DFT results

At the DFT (PBEsol) level, orthorhombic Ti2TaN3 in Immm, no. 71 shows a mean linear thermal expansion at 300 K in the full quasi-harmonic approximation by PBEsol of 8.0 10⁻⁶/K and a share of the other modes' expansion at 300 K that stiffening modes cancel, by PBEsol of 0.0 %. According to DFT (PBEsol), orthorhombic molybdenum diphosphide in Cmc21, no. 36 has a mean linear thermal expansion at 300 K in the full quasi-harmonic approximation by PBEsol of 5.4 10⁻⁶/K and a share of the other modes' expansion at 300 K that stiffening modes cancel, by PBEsol of 0.0 %. According to PBEsol, fully quasi-harmonic, LaC8 in P6/mmm has a mean linear thermal expansion at 300 K in the full quasi-harmonic approximation by PBEsol of 2.3 10⁻⁶/K. At the DFT (PBEsol) level, tetragonal Sc2AlSi2 in P4/mbm, no. 127 shows a mean linear thermal expansion at 300 K in the full quasi-harmonic approximation by PBEsol of 11.0 10⁻⁶/K, a share of the other modes' expansion at 300 K that stiffening modes cancel, by PBEsol of 0.0 % and a mismatch with 8 × 10⁻⁶/K of the mean linear thermal expansion from 300 to 1000 K by PBEsol of 3.6 10⁻⁶/K. At the DFT (PBEsol) level, Al4Si9P3 in P-4m2 shows a mean linear thermal expansion at 300 K in the full quasi-harmonic approximation by PBEsol of 2.2 10⁻⁶/K and a share of the other modes' expansion at 300 K that stiffening modes cancel, by PBEsol of 55 %. According to DFT (PBEsol), BaBi2 in P21/m has a mean linear thermal expansion at 300 K in the full quasi-harmonic approximation by PBEsol of 18.6 10⁻⁶/K, a share of the other modes' expansion at 300 K that stiffening modes cancel, by PBEsol of 0.0 % and an adiabatic warming under pressure at 300 K by PBEsol of 13.2 K/GPa. At the PBEsol, fully quasi-harmonic level, scheelite-type samarium arsenate shows a mean linear thermal expansion at 300 K in the full quasi-harmonic approximation by PBEsol of 7.2 10⁻⁶/K. According to DFT (PBEsol), Mg3ZrHg5 in I4mm has a mean linear thermal expansion at 300 K in the full quasi-harmonic approximation by PBEsol of 26.9 10⁻⁶/K and a share of the other modes' expansion at 300 K that stiffening modes cancel, by PBEsol of 0.0 %.